Computed values

orthorhombic TiTaSi4 [F222], Mo incorporated on the Ti sublattice, 1 of 6 replaced
functional: r2SCAN
energy of substitution: 0.76 eV

KCd13 [Fm-3c], Al substituting for Cd (12-fold site), 1 in 26
functional: PBE
remark: doubtful: it includes the strain energy of another functional's geometry
energy of substitution: 0.21 eV

monoclinic Ge3SSeTe [Cm], Bi incorporated on the Ge sublattice (next to 3 Se and 3 Te), doped at 1 in 12, biaxially strained by -1.5% in the (11-20) plane
functional: r2SCAN
remark: doubtful: it includes the strain energy of another functional's geometry
energy of substitution: 0.68 eV

SiO2 [P1], B substituting for Si (site 3 of 4), 1 in 8
functional: PBE
energy of substitution: 3.98 eV

α-LaC2, Y incorporated on the La sublattice, 1 of 8 replaced
functional: PBEsol
energy of substitution: -0.04 eV

rhombohedral GaInAsSb [R3m], C incorporated on the As sublattice, 1 of 7 replaced
functional: rev-vdW-DF2
remark: doubtful: it includes the strain energy of another functional's geometry
energy of substitution: 2.74 eV

cubic In3GaAs4 [P-43m], Sn incorporated on the Ga sublattice, 1 of 4 replaced
functional: MACE-MPA-0 (machine-learned potential)
energy of substitution: 0.87 eV

tetragonal MoSiAs [P4/nmm], Ge incorporated on the Si sublattice, 1 of 8 replaced
functional: PBE
energy of substitution: 0.60 eV

rhombohedral Al2PAs [R3m], Se incorporated on the As sublattice, biaxially strained by +1.5% in the (0001) plane ({111} in cubic notation), substituted fraction 1/7
functional: LDA
energy of substitution: 0.23 eV

Au4PbBi [I-4m2], Sb substituting for Bi, under -0.8% of biaxial strain in the (001) plane, 1 in 4
functional: PBE
energy of substitution: 0.27 eV

orthorhombic Sn2GeSiO8 [Cmm2], Sb incorporated on the Sn sublattice (site 2 of 2), 1 of 4 replaced
functional: PBE+D3(BJ)
remark: doubtful: it includes the strain energy of another functional's geometry
energy of substitution: 1.94 eV

AgGaNBr [R3m], Si substituting for Ga, 1 in 7
functional: PBE
remark: doubtful: it includes the strain energy of another functional's geometry
energy of substitution: -0.21 eV

Na4HgP2 [R-3m], C substituting for P, 1 in 8
functional: AM05
remark: doubtful: it includes the strain energy of another functional's geometry
energy of substitution: 4.56 eV

tetragonal LaAlTe3 [I-4m2], Ba incorporated on the La sublattice, 1 of 5 replaced
functional: PBEsol+D3(BJ)
remark: doubtful: it includes the strain energy of another functional's geometry
energy of substitution: 0.55 eV

Be3CdO4 [Pm], Ag substituting for Cd, 1 in 4
functional: LDA
remark: doubtful: it includes the strain energy of another functional's geometry
energy of substitution: 2.25 eV

trigonal InGaSe2 [P3m1], Pb incorporated on the Ga sublattice (site 2 of 2), 1 of 8 replaced
functional: PET-OMat-S+D3(BJ) (machine-learned potential)
energy of substitution: 1.14 eV